Ca2Ag5 [Ibam], neutral Ca vacancy by r2SCAN meta-GGA → vacancy-induced change in total magnetic moment 0.00 μB
Hf4NiN2 [Cmcm], neutral nitrogen-site vacancy by r2SCAN meta-GGA → vacancy-induced change in total magnetic moment 0.00 μB
Mo3Zn2N [P4132], neutral zinc-site vacancy by r2SCAN meta-GGA → vacancy-induced change in total magnetic moment 0.00 μB
TiGaGe [Cmcm], neutral titanium-site vacancy by r2SCAN meta-GGA → vacancy-induced change in total magnetic moment 0.00 μB
Y7Pt2Se2 [Imm2], neutral yttrium-site vacancy by r2SCAN meta-GGA → vacancy-induced change in total magnetic moment 0.56 μB
TbPdGe [Imm2], neutral palladium-site vacancy by r2SCAN meta-GGA (remark: 4f moments left out) → vacancy-induced change in total magnetic moment 0.00 μB
Ca3Ga2O6 [I4/mmm], neutral gallium-site vacancy by r2SCAN meta-GGA → vacancy-induced change in total magnetic moment 1 μB
Ni2GeO4 [Fd-3m], neutral oxygen-site vacancy by r2SCAN meta-GGA → vacancy-induced change in total magnetic moment 0.00 μB
AgCoPO4 [P-1], neutral oxygen-site vacancy by r2SCAN+U → vacancy-induced change in total magnetic moment 0.00 μB
NbPt3 [I4/mmm], neutral niobium-site vacancy by r2SCAN meta-GGA → vacancy-induced change in total magnetic moment 0.00 μB
Ho3ZrN4 [Cmmm], neutral N vacancy by r2SCAN meta-GGA (remark: 4f moments left out) → vacancy-induced change in total magnetic moment 0.00 μB
6H-BaTcO3 [P63/mmc], neutral oxygen-site vacancy by r2SCAN meta-GGA → vacancy-induced change in total magnetic moment 0.00 μB
Y3RhGa3 [C2/m], neutral gallium-site vacancy by r2SCAN meta-GGA → vacancy-induced change in total magnetic moment 0.00 μB
rutile TiO2 [P42/mnm], neutral O vacancy by r2SCAN meta-GGA → vacancy-induced change in total magnetic moment 1.28 μB
CaTcO3 [Pnma], neutral O vacancy by r2SCAN meta-GGA → vacancy-induced change in total magnetic moment 0.00 μB
Mn2VO3(PO4) [Cm], neutral oxygen-site vacancy by r2SCAN+U → vacancy-induced change in total magnetic moment 2 μB